DFT results

According to rev-vdW-DF2, the band of the bend of NH bonded to two Si (the higher in wavenumber of 2 such; 2 modes per cell) at the reacting site before the step N-H* + MoCl5 → N-MoCl4* + HCl on β-Si3N4(0001) with 6.0 NH2 and 6.0 NH per nm² (1.5 nm² cell) (remark: such values missed their lab check in r2SCAN+rVV10) has an intensity-weighted mean harmonic frequency of 1191 cm-1.
At the r2SCAN+rVV10 level, the band of the symmetric Si-H stretch of SiH3 bonded to Si (one mode per cell) at the reacting site after the step SiH4(g) → SiH3* + H* (at the two atoms of one dimer (bare Si and bare Si)) on clean Si0.75Ge0.25(001)-2×1 (2.4 nm² cell) (remark: the product may have lower forms) shows a ν̃_harm of 2188 cm-1, an anharmonic wavenumber estimated from a Morse potential of 2109 cm-1 and a harmonic freq. (deuterated, H → D) of 1559 cm-1.